Formula	Symmetry	System	Method	Remark	Total energy change on exchanging the positions of two nearby atoms [eV]
CrMg<sub>15</sub>	P-6m2	paired Cr-on-Mg and Mg-on-Cr antisites, charge: 0	r²SCAN	-	-0.12
indium monotelluride (InTe)	Fm-3m	paired In-on-Te and Te-on-In antisites, charge: 0	r²SCAN+rVV10	-	1.39
A15 SnZr<sub>3</sub>	-	paired Sn-on-Zr and Zr-on-Sn antisites, charge: 0	r²SCAN	-	1.08
Bi<sub>2</sub>Sr<sub>2</sub>O<sub>2</sub>Se<sub>3</sub>	C2/m	paired Bi-on-Sr and Sr-on-Bi antisites, charge: 0	r²SCAN	-	0.45
Ba<sub>4</sub>KSb<sub>3</sub>O	I4/mcm	paired Ba-on-K and K-on-Ba antisites, charge: 0	r²SCAN+rVV10	-	0.51
GaCuCl<sub>4</sub>	P-42c	paired Cu-on-Ga and Ga-on-Cu antisites, charge: 0	r²SCAN	-	2.26
Al<sub>3</sub>MnSc<sub>3</sub>Si<sub>2</sub>	P-62m	paired Al-on-Mn and Mn-on-Al antisites, charge: 0	r²SCAN	-	0.97
cadmium sulfide (CdS)	P6<sub>3</sub>mc	paired Cd-on-S and S-on-Cd antisites, charge: 0	r²SCAN+rVV10	-	6.29
Ca3Al3SbSi2O14	P321	Al and Si on each other's sites, charge: 0	r²SCAN	-	1.09
Mo<sub>3</sub>S<sub>4</sub>	P-1	paired Mo-on-S and S-on-Mo antisites, charge: 0	r²SCAN	ends as another defect, in which an exchanged atom lies far from the site that it was given	4.12
C<sub>22</sub>H<sub>24</sub>N<sub>4</sub>NiO<sub>8</sub>	P-1	paired N-on-O and O-on-N antisites, charge: 0	r²SCAN+rVV10	ends as another defect, in which an exchanged atom lies far from the site that it was given	2.99
yttrium aluminum garnet (YAG)	-	paired Al-on-Y and Y-on-Al antisites, charge: 0	r²SCAN	-	3.63
Y3WB7	Cmcm	W and Y on each other's sites, charge: 0	r²SCAN	-	4.38
Ge<sub>2</sub>ON<sub>2</sub>	Cmc2<sub>1</sub>	paired N-on-O and O-on-N antisites, charge: 0	r²SCAN	-	1.79
zinc molybdate (ZnMoO<sub>4</sub>)	P2/c	paired Mo-on-Zn and Zn-on-Mo antisites, charge: 0	r²SCAN	-	3.27
HfTi3P2	I4mm	Hf and Ti on each other's sites, charge: 0	r²SCAN	-	0.02
Na2ZrSe3	C2/m	Na and Zr on each other's sites, charge: 0	r²SCAN	-	0.85
fingerite (V<sub>6</sub>Cu<sub>11</sub>O<sub>26</sub>)	-	paired Cu-on-V and V-on-Cu antisites, charge: 0	r²SCAN	ends as another defect, in which an exchanged atom lies far from the site that it was given	2.40
filled skutterudite Pt<sub>4</sub>SrGe<sub>12</sub>	-	paired Ge-on-Pt and Pt-on-Ge antisites, charge: 0	r²SCAN	-	1.40
cuprous oxide (Cu<sub>2</sub>O)	Cmcm	paired Cu-on-O and O-on-Cu antisites, charge: 0	r²SCAN	ends as another defect, in which an exchanged atom lies far from the site that it was given	1.37
La<sub>3</sub>B<sub>2</sub>N<sub>4</sub>	Immm	paired B-on-La and La-on-B antisites, charge: 0	r²SCAN	ends as another defect, in which an exchanged atom lies far from the site that it was given	8.33
cobalt pyrovanadate (Co<sub>2</sub>V<sub>2</sub>O<sub>7</sub>)	P2<sub>1</sub>/c	paired Co-on-V and V-on-Co antisites, charge: 0	r²SCAN+U	-	1.98
Y2Pd	Pnma	Pd and Y on each other's sites, charge: 0	r²SCAN	-	2.31
1T-niobium disulfide	-	paired Nb-on-S and S-on-Nb antisites, charge: 0	r²SCAN+rVV10	ends as another defect, in which an exchanged atom lies far from the site that it was given	5.69
barium trimolybdate (BaMo<sub>3</sub>O<sub>10</sub>)	P2<sub>1</sub>/c	paired Ba-on-Mo and Mo-on-Ba antisites, charge: 0	r²SCAN	ends as another defect, in which an exchanged atom lies far from the site that it was given	2.50
Ta<sub>2</sub>Mn<sub>4</sub>O<sub>9</sub>	P-3c1	paired Mn-on-Ta and Ta-on-Mn antisites, charge: 0	r²SCAN+U	-	1.48
wurtz-stannite HgCu<sub>2</sub>SiS<sub>4</sub>	-	paired Cu-on-Hg and Hg-on-Cu antisites, charge: 0	r²SCAN	-	0.39
rock-salt BaO	Fm-3m	Ba and O on each other's sites, charge: 0	r²SCAN	ends as another defect, in which an exchanged atom lies far from the site that it was given	9.52
MnGa4	Im-3m	Ga and Mn on each other's sites, charge: 0	r²SCAN	-	3.85
brannerite-type magnesium metavanadate	-	paired Mg-on-V and V-on-Mg antisites, charge: 0	r²SCAN	ends as another defect, in which an exchanged atom lies far from the site that it was given	2.34
perovskite yttrium scandate	-	paired Sc-on-Y and Y-on-Sc antisites, charge: 0	r²SCAN	-	1.27
Bi<sub>2</sub>Ca<sub>4</sub>Te	I-42d	paired Bi-on-Te and Te-on-Bi antisites, charge: 0	r²SCAN+rVV10	-	0.10